Formula & Space group & Case & Method & Theoretical band gap [eV] & lab value \\
\hline
hexagonal Rb2Te & #194 & under 1.5 GPa & revPBE+D3(BJ) & 1.87 & Rb2Te (phase not stated) at ambient pressure: band gap = 3.3 eV \\